DFT results

DFT (PBEsol) gives the (10-10) surface of AlVC2 in P63mc (14.2 Å film) a surface energy per unit area of 1.94 J m⁻².
DFT (r2SCAN) predicts that the (100) surface of SrCu2As2 (strontium copper arsenide) in I4/mmm, no. 139 (8.3 Å film) has a surface energy per unit area of 0.84 J m⁻².
r2SCAN+rVV10 gives the (110) surface of zircon-type lutetium orthovanadate in I41/amd, no. 141 (7.5 Å film) a surface energy per unit area of 1.15 J m⁻².
DFT (PBEsol) predicts that the (010) surface of Fe3CoPdNi intermetallic in Amm2, no. 38 (3.6 Å film) (remark: doubtful: it includes the strain energy of another functional's geometry) has a surface energy per unit area of 2.62 J m⁻².